DFT results

Q: What does HSE06 give for Ge3N2O3 (space group Cmcm)?
A: The volume per atom is 10.6 Å³ per atom.

Q: What does PET-OMat-S (machine-learned potential) give for Ru3InSiGe (space group I4/mmm, no. 139) (remark: without LO-TO splitting)?
A: The highest optical phonon frequency at Γ is 317 cm^-1.